First-principles data

compound & symmetry & system & theory & mean atomic volume [Å3/atom] \\
\hline
Cu2SiTe3 & Imm2 & at 2 GPa & r²SCAN & 25.2 \\